Computed values

With DFT-PBE, we obtain for a Fe substitutional on Ni (site 1 of 2) in orthorhombic Ni3CoSi8 [Cmmm] (1 in 6) a substitution energy E_sub of -0.32 eV.